Simulation summary

1. orthorhombic TaWMo2N4 (Amm2): DFT-PBEsol calculated band gap 0.00 eV
2. IrNiCu (I4mm), at 7.5 GPa: PET-OMat-S (machine-learned potential) average volume per atom 12.1 Å³/atom